DFT results

According to PBEsol+U, SrNiYTaO6 (F-43m) has a magnetic moment per atom of 0.20 μB/atom. At the BEEF-vdW level, Ag5Zn4 (I4/mmm) shows a density of states N(E) averaged over approximately E_F ± 0.2 eV of 0.259 states/eV per atom. At the HSE06 hybrid DFT level, Sn3PtS7Te (R3m) shows an electron effective mass of 0.49 m₀. At the HSE12s level, TaNbCo4 (P-3m1) (P-3m1 order with 38% unlike pairs) (remark: doubtful: it includes the strain energy of another functional's geometry) shows an E − E(P63mc ordering) of 7.081 meV per atom. According to r²SCAN+rVV10, WMo2Se4Te2 (P3m1) (+1.2% uniaxial strain along [11-20]) has a calculated direct gap E_g,dir of 0.758 eV. According to HSE06 hybrid DFT, Ga3BP4 (P-4m2) (Pmm2 order) (remark: doubtful: it includes the strain energy of another functional's geometry) has an E − E(P-4m2 ordering) of 0.010 meV per atom. At the r2SCAN meta-GGA level, CoReAs2 (P63/mmc) shows an E_f of 0.03 eV/atom. At the r2SCAN meta-GGA level, LuZrSbO6 (P312) shows a Voigt–Reuss–Hill shear modulus of 79.48 GPa, a Young's modulus (Voigt–Reuss–Hill average) of 204.9 GPa, a C11 of 309.5 GPa, a C12 of 144.3 GPa and a C13 of 110.1 GPa. At the r2SCAN meta-GGA level, Si3Ge4 (C2/m) shows a shortest Si–neighbor distance in the first coordination shell of 2.349 Å and a longest Si–X distance (X = first-shell neighbor) of 2.408 Å. According to DFT-LDA, Pt2SSe (P-4m2) (remark: doubtful: the gap is so narrow that the bands may be crossed or inverted) has a calculated direct gap E_g,dir of 0.070 eV. According to PET-OMat-S (machine-learned potential), Ba5Mg (P-62m) has a lowest Γ-point phonon frequency excluding acoustic modes (imaginary reported as negative) of 29.28 cm-1. According to DFT (PBEsol), GeTiO3 (P4mm) (at 12 GPa) has a volume per atom of 11.0 Å³/atom. According to HSE06 hybrid DFT, Sn6Pb5Si5 (P3m1) (on the lattice of Sn6Ge5Si5) has a calculated band gap E_g of 0.00 eV. At the BLYP level, WV2C (Cmcm) (+2% uniaxial strain along [100]) shows a density of states N(E) averaged over approximately E_F ± 0.2 eV of 0.500 states/eV per atom. According to DFT (PBEsol), Pt2Zn (P63/mmc) has a calculated band gap E_g of 0.00 eV. According to TM, CrFePt2 (C2/m) (remark: doubtful) has a magnetic moment per atom of 0.60 μB/atom. At the MACE-MPA-0 (machine-learned potential) level, Mo4AlRuN2 (P-6m2) (-0.5% uniaxial strain along [11-20]) shows a volume per atom of 12.5 Å³/atom. According to r2SCAN meta-GGA, CdIn4Sb4S (R3m) has an E_f of -0.32 eV/atom. At the rev-vdW-DF2 level, HfSnTe4 (P-3m1) (at 8 GPa) shows a density of states N(E) averaged over approximately E_F ± 0.4 eV of 0.429 states/eV per atom. At the HSE06 hybrid DFT level, Zn7S3Se4 (Imm2) (-0.5% biaxial strain in the (001) plane) shows a calculated direct gap E_g,dir of 2.579 eV. According to HSE06 hybrid DFT, Ba2Ca2Zn2AsPBi2 (Cm) (at 1.5 GPa) has a calculated band gap E_g of 0.72 eV. According to DFT-LDA, Tl2Ti2O7 (C2/m) has an electron effective mass of 0.77 m₀. At the r2SCAN meta-GGA level, Pt2Al (Pmma) (-3% biaxial strain in the (100) plane) shows a density of states N(E) averaged over approximately E_F ± 0.4 eV of 0.237 states/eV per atom, a strain-induced change in total energy of 33.35 meV per atom and an average in-plane stress (σ_xx + σ_yy)/2 (tensile > 0) of -12.24 GPa. According to r2SCAN meta-GGA, Sn2SiGeO8 (I-4m2) has a volume per atom of 11.0 Å³/atom.